amorphous Ga-Zn-O with Ga:Zn = 1:5, O atom (bonded to 4 Zn at 1.87 to 2.16 Å), defect-free, quenched sample 5; r2SCAN (remark: such values missed their lab check; a learned potential made the glass); ¹⁷O quadrupolar coupling constant C_Q: 2.49 MHz; EFG asymmetry parameter η: 0.67
non-crystalline In–Ga–Zn oxide with [In]:[Ga]:[Zn] = 1:3:6, O atom (bonded to 1 Ga and 3 Zn; 3.42 Å from the defect) at interstitial H (charge +1; as a hydroxyl; nearest metals Zn at 2.4 Å, Zn at 2.4 Å, Zn at 2.5 Å, Ga at 2.6 Å and Zn at 2.6 Å); r2SCAN (remark: such values missed their lab check; a learned potential made the glass; the sign means little, as η is near 1); ¹⁷O quadrupolar coupling constant C_Q: 2.46 MHz; EFG asymmetry parameter η: 0.93
amorphous Ga-Zn-O with Ga:Zn = 1:1, O atom (bonded to 2 Ga and 1 Zn at 1.79 to 2.01 Å), defect-free, quenched sample 5; HSE06 on r2SCAN geometries (remark: such values missed their lab check; a learned potential made the glass); ¹⁷O quadrupolar coupling constant C_Q: 4.75 MHz
amorphous In-Zn-O with In:Zn = 1:2, O atom (bonded to 4 Zn at 1.93 to 2.03 Å), defect-free, quenched sample 6; r2SCAN (remark: such values missed their lab check; a learned potential made the glass; the sign means little, as η is near 1); ¹⁷O quadrupolar coupling constant C_Q: 1.74 MHz; EFG asymmetry parameter η: 0.99
non-crystalline In–Ga–Zn oxide with [In]:[Ga]:[Zn] = 2:3:1, O atom (bonded to 3 Ga and 1 Zn; to 3 Ga without the defect; 2.72 Å from the defect) at an O vacancy (charge +2; the missing O was bonded to 1 In, 1 Ga and 1 Zn; nearest metals Zn at 2.3 Å, In at 2.4 Å, Ga at 2.6 Å, In at 3.0 Å and In at 3.2 Å); LAK on r2SCAN geometries (remark: such values missed their lab check; a learned potential made the glass; includes a lasting rearrangement of the glass; the sign means little, as η is near 1); ¹⁷O quadrupolar coupling constant C_Q: 1.78 MHz
non-crystalline In–Ga–Zn oxide with [In]:[Ga]:[Zn] = 1:1:4, O atom (bonded to 3 In and 1 Zn; 3.25 Å from the defect) at an O vacancy with one H 3.0 Å away (charge -1; as H on metal; the missing O was bonded to 1 In and 2 Zn; the metals nearest to the vacant site are In at 1.5 Å, Zn at 1.7 Å, Zn at 2.6 Å, Ga at 3.1 Å and Zn at 3.1 Å); r2SCAN (remark: such values missed their lab check; a learned potential made the glass; metals trap two of the electrons, and in HSE06 such forms are almost never as stable as charge +1); ¹⁷O quadrupolar coupling constant C_Q: 2.13 MHz; EFG asymmetry parameter η: 0.23
non-crystalline In–Ga–Zn oxide with [In]:[Ga]:[Zn] = 2:1:1, O atom (bonded to 3 In and 1 Ga; 2.64 Å from the defect) at an O vacancy (charge 0; the missing O was bonded to 1 In, 2 Ga and 1 Zn; nearest metals Ga at 1.6 Å, Ga at 1.6 Å, In at 2.2 Å, Zn at 2.4 Å and In at 3.7 Å); r2SCAN (remark: such values missed their lab check; a learned potential made the glass); ¹⁷O quadrupolar coupling constant C_Q: -2.08 MHz; EFG asymmetry parameter η: 0.74
amorphous In-Ga-O with In:Ga = 1:2, O atom (bonded to 2 In and 1 Ga; 3.51 Å from the defect) at an O vacancy holding two H (charge +2; as one H on metal and a hydroxyl; the missing O was bonded to 2 In and 1 Ga; nearest metals Ga at 1.9 Å, In at 2.3 Å, In at 2.4 Å, In at 3.4 Å and Ga at 3.5 Å); HSE06 on r2SCAN geometries (remark: such values missed their lab check; a learned potential made the glass; includes a lasting rearrangement of the glass); ¹⁷O quadrupolar coupling constant C_Q: 6.50 MHz
amorphous Ga-Zn oxide (Ga:Zn = 5:1), O atom (bonded to 3 Ga; 2.80 Å from the defect) at an O vacancy (charge 0; the missing O was bonded to 2 Ga and 1 Zn; nearest metals Ga at 1.2 Å, Ga at 1.6 Å, Zn at 2.5 Å, Ga at 3.1 Å and Ga at 3.3 Å); LAK on r2SCAN geometries (remark: such values missed their lab check; a learned potential made the glass); ¹⁷O quadrupolar coupling constant C_Q: 5.90 MHz
amorphous Ga-Zn-O with Ga:Zn = 1:2, O atom (bonded to 1 Ga and 3 Zn; 2.45 Å from the defect) at interstitial H (charge -1; as H on metal; nearest metals Zn at 1.7 Å, Zn at 1.7 Å, Zn at 2.6 Å, Ga at 2.7 Å and Zn at 2.7 Å); HSE06 on r2SCAN geometries (remark: such values missed their lab check; a learned potential made the glass; usually not the lowest form at this charge); ¹⁷O quadrupolar coupling constant C_Q: -4.21 MHz
non-crystalline In–Ga–Zn oxide with [In]:[Ga]:[Zn] = 10:1:1, O atom (bonded to 3 In at 2.14 to 2.26 Å), defect-free, quenched sample 5; HSE06 on r2SCAN geometries (remark: such values missed their lab check; a learned potential made the glass); ¹⁷O quadrupolar coupling constant C_Q: 3.70 MHz
amorphous In-Zn oxide (In:Zn = 5:1), O atom (bonded to 3 In at 2.00 to 2.21 Å), defect-free, quenched sample 5; HSE06 on r2SCAN geometries (remark: such values missed their lab check; a learned potential made the glass); ¹⁷O quadrupolar coupling constant C_Q: 4.65 MHz
non-crystalline In–Ga–Zn oxide with [In]:[Ga]:[Zn] = 3:2:1, O atom (bonded to 1 In and 2 Ga; 3.03 Å from the defect) at an O vacancy holding two H (charge 0; as two H on metals; the missing O was bonded to 2 In, 1 Ga and 1 Zn; nearest metals Zn at 1.7 Å, Ga at 2.0 Å, In at 2.8 Å, In at 2.8 Å and In at 3.2 Å); LAK on r2SCAN geometries (remark: such values missed their lab check; a learned potential made the glass; includes a lasting rearrangement of the glass); ¹⁷O quadrupolar coupling constant C_Q: 5.89 MHz
amorphous In-Ga oxide (In:Ga = 3:1), O atom (bonded to 3 In at 2.07 to 2.12 Å), defect-free, quenched sample 6; r2SCAN (remark: such values missed their lab check; a learned potential made the glass); ¹⁷O quadrupolar coupling constant C_Q: 4.28 MHz; EFG asymmetry parameter η: 0.42
amorphous InGaZnO4 quenched at 270 K/ps, O atom (bonded to 2 Ga and 1 Zn; 3.15 Å from the defect) at an O vacancy with one H 3.5 Å away (charge -1; as H on metal; the missing O was bonded to 1 In and 3 Zn; the metals nearest to the vacant site are In at 1.6 Å, In at 1.8 Å, Zn at 2.0 Å, Zn at 3.6 Å and In at 3.9 Å); LAK on r2SCAN geometries (remark: such values missed their lab check; a learned potential made the glass; metals trap two of the electrons, and in HSE06 such forms are almost never as stable as charge +1; includes a lasting rearrangement of the glass); ¹⁷O quadrupolar coupling constant C_Q: 5.20 MHz
amorphous Ga-Zn-O with Ga:Zn = 2:1, O atom (bonded to 2 Ga and 1 Zn; 3.46 Å from the defect) at interstitial H (charge -1; as a hydroxyl; nearest metals Ga at 2.2 Å, Ga at 2.2 Å, Zn at 2.4 Å, Ga at 2.9 Å and Ga at 3.1 Å); LAK on r2SCAN geometries (remark: such values missed their lab check; a learned potential made the glass; metals trap two of the electrons); ¹⁷O quadrupolar coupling constant C_Q: 4.58 MHz